H interstitial in amorphous In-W-O (In:W = 14:1), charge -1, as a hydroxyl whose O is bonded to In at 2.18 Å, In at 2.27 Å, with the next O 1.79 Å from H
functional: DFT (r2SCAN)
remark: a learned potential made the glass; this method's wavenumbers just missed their lab check
harmonic wavenumber of the O–H stretching mode: 3237 cm^-1
O–H distance: 0.989 Å
net charge on H by Bader partitioning: 0.60 e

H interstitial in amorphous In-W-Zn-O (In:W:Zn = 3:1:2), charge -1, as a hydroxyl whose O is bonded to Zn at 2.05 Å, In at 2.17 Å, In at 2.36 Å, with the next O 1.96 Å from H
functional: DFT (r2SCAN)
remark: a learned potential made the glass; this method's wavenumbers just missed their lab check
harmonic wavenumber of the O–H stretching mode: 3507 cm^-1
O–H distance: 0.977 Å
net charge on H by Bader partitioning: 0.59 e

interstitial H in amorphous In-Si oxide (In:Si = 5:1), charge -1, as a hydroxyl whose O is bonded to In at 2.15 Å, In at 2.19 Å, with the next O 1.71 Å from H
functional: DFT (r2SCAN)
remark: a learned potential made the glass; this method's wavenumbers just missed their lab check
harmonic wavenumber of the O–H stretching mode: 3472 cm^-1
O–H distance: 0.977 Å
net charge on H by Bader partitioning: 0.59 e

H interstitial in amorphous In-Sn-O (In:Sn = 5:1), charge +1, as a hydroxyl whose O is bonded to Sn at 2.08 Å, In at 2.21 Å, In at 2.43 Å, with the next O 1.95 Å from H
functional: DFT (r2SCAN)
remark: a learned potential made the glass; this method's wavenumbers just missed their lab check
harmonic wavenumber of the O–H stretching mode: 3572 cm^-1
O–H distance: 0.974 Å
net charge on H by Bader partitioning: 0.60 e